Calculated properties

At the r2SCAN+rVV10 level, layered hexagonal ZnO alloyed with Mg (66.7% of the cation sublattice), flat layers imposed (film constrained in plane to the (0001) net of the wurtzite phase, equibiaxial strain +1%, alloy modeled by one Mg32Zn16O48 SQS) (remark: not checked against measurements) shows an a-axis lattice constant of 3.290 Å and a c lattice parameter of 4.445 Å. According to HSE06 on r2SCAN geometries, an H atom (neighbours In at 1.92 Å (which has 4 O), In at 2.06 Å (4 O); nearest O at 2.62 and 2.74 Å) at an O vacancy holding one H (charge +1; as H on metal; the missing O was bonded to 2 In and 2 Zn; nearest metals In at 1.9 Å, In at 2.4 Å, Zn at 2.8 Å, Zn at 2.8 Å and Zn at 3.0 Å) in amorphous InGaZnO4 generated with a cooling rate of 270 K/ps (remark: such values missed their lab check, which had only other elements; a learned potential made the glass) has a nuclear quadrupole coupling constant C_Q of ²H of 0.031 MHz and an electric field gradient asymmetry parameter of 0.79.